DFT results

According to LAK on r2SCAN geometries, a Ga atom (bonded to 4 O; 3.60 Å from the defect) at interstitial H (charge -1; as H on metal; nearest metals Zn at 1.6 Å, Zn at 1.7 Å, In at 3.3 Å, Zn at 3.4 Å and Zn at 3.4 Å) in reduced-density amorphous InGaZnO₄ (ρ = 5.24 g cm⁻³) (remark: such values missed their lab check; a learned potential made the glass; usually not the lowest form at this charge) has a quadrupole coupling C_Q of ⁷¹Ga of 20.3 MHz.